Computed values

## monoclinic ZrO2, Pb on the Zr site, charge +1, spin 1/2, about C1 symmetry, nucleus: Zr with 7 O at 2.08 to 2.23 Å, 2.08 Å from the atom with the most spin
PBEsol on HSE06 geometries results
quadrupolar coupling constant of ⁹¹Zr: -33.7 MHz
Voronoi spin population of the atom: -0.013 electrons